{"formula": "ordered W0.5Mo1.5Ta", "sg": "Cmm2, orthorhombic", "xc": "DFT (LDA)", "formation energy [eV/atom]": -0.05}
{"formula": "ScIrAg6", "sg": "Fm-3m", "case": "on the lattice of ScIrRh6", "xc": "vdW-DF-C09", "remark": "doubtful", "DOS within ~0.2 eV of EF [states/eV per atom]": 0.498}
{"formula": "CsPS2", "sg": "R-3m", "xc": "vdW-DF-C09", "me* [m_e]": 0.21}
{"formula": "Fe2Ni3Pt", "sg": "P4/mmm, tetragonal", "xc": "SevenNet-l3i5 (machine-learned potential)", "remark": "without LO-TO splitting", "highest-frequency Γ mode without LO–TO splitting [1/cm]": 332}
{"formula": "MgCu2SiTe3Se", "sg": "Cm, monoclinic", "xc": "DFT-PBEsol", "computed VBM–CBM gap [eV]": 0.67}
{"formula": "ordered Al0.5In1.5SiS", "sg": "C2, monoclinic", "xc": "DFT-HSE06", "remark": "doubtful: it includes the strain energy of another functional's geometry", "ΔE_mix vs. I-42d Al2SiS and I-42d In2SiS [meV/atom]": -7.160}
{"formula": "YScGa2N4", "sg": "C2/m, monoclinic", "xc": "r2SCAN+D3(BJ)-ATM", "volume [A^3/atom]": 11.4}
{"formula": "Ti3MoIn2", "sg": "P4/mmm, tetragonal", "xc": "DFT-PBEsol", "formation energy [eV/atom]": -0.25}
{"formula": "Cs2KZrOF5", "sg": "I4mm", "xc": "DFT-PBEsol", "remark": "without LO-TO splitting", "highest-frequency Γ mode without LO–TO splitting [1/cm]": 751}
{"formula": "ordered Cd0.25Zn0.5Hg0.25Se0.25Te0.75", "sg": "Cm, monoclinic", "xc": "DFT (LDA)", "volume [A^3/atom]": 28.9}
{"formula": "alpha-MgCl2", "xc": "rVV10", "wavenumber of the lowest-lying optical phonon at the Brillouin zone centre (negative if imaginary) [1/cm]": 155.8}
{"formula": "Ta2Ni2Ga", "sg": "Cmmm, orthorhombic", "xc": "DFT (LDA)", "DOS within ~0.2 eV of EF [states/eV per atom]": 0.642}
{"formula": "Y3AlN", "sg": "Pm-3m, cubic", "xc": "DFT-PBEsol", "largest normal-mode wavenumber at the simulation cell's Brillouin-zone center [1/cm]": 435.5, "Poisson's ratio (Hill)": 0.200, "longitudinal wave speed cL in a polycrystal [km s⁻¹]": 6.274, "transverse acoustic velocity vT in polycrystalline form [km s⁻¹]": 3.844, "Debye temperature from elastic wave velocities [K]": 457.4}
{"formula": "Mg3Se2Te", "sg": "Imm2, orthorhombic", "xc": "WC", "remark": "without LO-TO splitting", "highest-frequency Γ mode without LO–TO splitting [1/cm]": 295}
{"formula": "LaPd2Au4", "sg": "I4/mmm", "xc": "PET-MAD-S 1.6 (machine-learned potential)", "elastic tensor component C44 [GPa]": 21.59, "Poisson's ratio (Hill)": 0.396, "longitudinal wave speed cL in a polycrystal [km s⁻¹]": 3.360, "transverse acoustic velocity vT in polycrystalline form [km s⁻¹]": 1.392, "Debye temperature from elastic wave velocities [K]": 175.0}
{"formula": "ordered K0.5Na0.5MgSi2O5F", "sg": "C2/m, monoclinic", "case": "-1.5% uniaxial strain along [100]", "xc": "DFT-HSE06", "computed VBM–CBM gap [eV]": 7.28}